Computed values

Y3PSbAs (space group P4/mmm), 1 + 1 superlattice | LDA (remark: doubtful: the k-mesh, or the interpolation on it, may be too coarse) | electronic DOS in a window of about ±0.4 eV centered on the Fermi energy 0.130 states/eV per atom
TaTiW2 intermetallic (space group P4/mmm), 1 + 1 superlattice | WC | electronic DOS in a window of about ±0.4 eV centered on the Fermi energy 1.149 states/eV per atom
indium telluride In2Te (space group C2/m) | r²SCAN (remark: doubtful) | electronic DOS in a window of about ±0.4 eV centered on the Fermi energy 0.377 states/eV per atom
Sr2La2CoRh (space group C2/m), 2 + 2 superlattice | AM05 | electronic DOS in a window of about ±0.4 eV centered on the Fermi energy 1.034 states/eV per atom
Y2CdAg intermetallic (space group Fm-3m) | r²SCAN | electronic DOS in a window of about ±0.4 eV centered on the Fermi energy 0.779 states/eV per atom
La2AgPb (space group Fm-3m) | HSE06 (remark: doubtful: the average over energy may be far from the value at the Fermi level itself, and can even change the other way) | electronic DOS in a window of about ±0.4 eV centered on the Fermi energy 0.676 states/eV per atom
Hf4Au2AlIn intermetallic (space group P4/mmm), 1 + 1 superlattice | GGA-PBEsol | electronic DOS in a window of about ±0.4 eV centered on the Fermi energy 0.821 states/eV per atom
C54 Ge2Ti | r²SCAN | electronic DOS in a window of about ±0.4 eV centered on the Fermi energy 0.350 states/eV per atom